Simulation summary

gallium aluminum antimonide (GaAl2Sb3) (Cc, monoclinic) | r2SCAN+rVV10 | mass density: 4.67 g/cm3 | decomposition energy ΔE_d (compound minus competing phases): 3 meV/atom | cohesive energy (E_coh): 3.36 eV/atom
Hf-Pd compound HfPd (Cmcm, orthorhombic) | r²SCAN | G: 35 GPa | Young's modulus of elasticity: 97 GPa
scandium silicide (Sc5Si3) (P63/mcm, hexagonal), (10-10) surface | GGA-PBEsol | surface energy: 1.69 J/m2
Pd4H (Pm-3m) | r²SCAN | G: 42 GPa | Young's modulus of elasticity: 118 GPa